r2SCAN meta-GGA run on holmium digallide(001) surface (space group Imma) finished: surface energy = 1.2 J/m2